HSE06 run on HgZr2TiS6 (space group #164) finished: HSE06 band gap = 0.36 eV